Crystal & Symmetry & System & Method & Remark & Result \\
\hline
TiO$_2$ (101) surface & No. 136 & rutile-type structure, 17.4 Å slab, cut between atomic planes 0.97 Å apart, with O outermost on both sides, reconstructed in a cell of 5.46 × 9.19 Å, for the O atom 2.32 Å below the outermost atom & r²SCAN & may depend on the slab's thickness & QTAIM atomic charge -1.19 e; d$_{min}$(O-Ti) 1.842 angstrom \\
InP (111) surface & No. 216 & 20.5 Å slab, with a stepped cut in a cell of 8.35 × 8.35 Å at 60°, on one of the slab's two faces, for the P atom 0.06 Å below the outermost atom & r²SCAN & may depend on the slab's thickness & QTAIM atomic charge -0.76 e; d$_{min}$(P-In) 2.498 angstrom \\
TaN (01-12) surface & No. 187 & WC-type structure, 16.3 Å slab, cut between atomic planes 0.42 Å apart, with N outermost on one side and Ta on the other, reconstructed in a cell of 2.94 × 11.69 Å, on the side cut with Ta outermost, for the N atom 0.81 Å below the outermost atom & r²SCAN & r2SCAN probably overstates the clean faces' magnetism & QTAIM atomic charge -1.62 e; d$_{min}$(N-Ta) 2.173 angstrom; site-resolved magnetic moment 0.01 μ_B \\
CdS & F-43m & (111) surface, 20.4 Å slab, with a stepped cut in a cell of 8.31 × 8.31 Å at 60°, on one of the slab's two faces, for the S atom 0.08 Å below the outermost atom & r²SCAN & may depend on the slab's thickness & QTAIM atomic charge -0.81 e; d$_{min}$(S-Cd) 2.444 angstrom \\
BAs (111) surface & No. 216 & 19.3 Å slab, cut between atomic planes 2.07 Å apart, with B outermost on one side and As on the other, reconstructed in a cell of 3.38 × 5.86 Å, on the side cut with B outermost, for the As atom 1.33 Å below the outermost atom & r²SCAN & may depend on the slab's thickness & QTAIM atomic charge -0.11 e; d$_{min}$(As-B) 2.085 angstrom \\
ZrO2 & P42/nmc & (001) surface, tetragonal structure, 15.7 Å slab, cut between atomic planes 0.56 Å apart, with O outermost on both sides, reconstructed in a cell of 3.60 × 7.20 Å, for the O atom 1.84 Å below the outermost atom & r²SCAN & - & QTAIM atomic charge -1.34 e; d$_{min}$(O-Zr) 2.044 angstrom \\
AuSn (10-10) surface & No. 194 & NiAs-type structure, 18.9 Å slab, cut between atomic planes 1.26 Å apart, with Sn outermost on both sides, reconstructed in a cell of 4.36 × 11.21 Å, for the outermost Sn atom & r²SCAN & - & QTAIM atomic charge 0.56 e; d$_{min}$(Sn-Au) 2.848 angstrom \\
SrO (211) surface & No. 225 & 15.8 Å slab, with a stepped cut in a cell of 7.30 × 8.94 Å, for the O atom 0.13 Å below the outermost atom & r²SCAN & may depend on the slab's thickness & QTAIM atomic charge -1.52 e; d$_{min}$(O-Sr) 2.284 angstrom \\
ZrB2 & P6/mmm & (10-10) surface, AlB2-type structure, 16.5 Å slab, with a stepped cut in a cell of 3.17 × 7.10 Å, for the B atom 0.52 Å below the outermost atom & r²SCAN & r2SCAN probably overstates the clean faces' magnetism & QTAIM atomic charge -0.20 e; d$_{min}$(B-B) 1.666 angstrom; site-resolved magnetic moment 0.03 μ_B \\
CaO (211) surface & No. 225 & 15.6 Å slab, with a stepped cut in a cell of 6.78 × 8.30 Å, for the O atom 1.00 Å below the outermost atom & r²SCAN & - & QTAIM atomic charge -1.48 e; d$_{min}$(O-Ca) 2.104 angstrom \\
Si$_2$N$_2$O (100) surface & No. 36 & sinoite structure, axes c < b < a, 17.8 Å slab, a cut that shares one atomic plane's atoms between the two sides, with O outermost on both sides, reconstructed in a cell of 7.33 × 7.33 Å at 97°, on one of the slab's two faces, for the Si atom 1.10 Å below the outermost atom & r²SCAN & may depend on the slab's thickness; the clean faces are a reconstruction, which may need heat to form; the slab may have begun to change phase, so it may depend on the thickness & QTAIM atomic charge 3.09 e; d$_{min}$(Si-O) 1.707 angstrom \\
AlAs & F-43m & (111) surface, 19.7 Å slab, with a stepped cut in a cell of 8.03 × 8.03 Å at 60°, on one of the slab's two faces, for the Al atom 1.85 Å below the outermost atom & r²SCAN & may depend on the slab's thickness & QTAIM atomic charge 1.98 e; d$_{min}$(Al-As) 2.432 angstrom \\
AlSb (111) surface & No. 216 & 21.4 Å slab, with a stepped cut in a cell of 8.73 × 8.73 Å at 60°, on one of the slab's two faces, for the Al atom 0.03 Å below the outermost atom & r²SCAN & the clean faces are a reconstruction, which may need heat to form; may depend on the slab's thickness & QTAIM atomic charge 1.52 e; d$_{min}$(Al-Sb) 2.616 angstrom \\
NiSi (100) surface & No. 62 & MnP-type structure, axes b < a < c, 15.3 Å slab, with a stepped cut in a cell of 6.49 × 6.49 Å at 118°, on one of the slab's two faces, for the Si atom 0.41 Å below the outermost atom & r²SCAN & may depend on the slab's thickness & QTAIM atomic charge 0.19 e; d$_{min}$(Si-Ni) 2.223 angstrom \\
LiF (210) surface & No. 225 & 16.1 Å slab, cut between atomic planes 0.89 Å apart, with Li and F outermost on both sides, reconstructed in a cell of 3.99 × 8.92 Å, for the Li atom 0.92 Å below the outermost atom & r²SCAN & - & QTAIM atomic charge 0.91 e; d$_{min}$(Li-F) 1.93 angstrom \\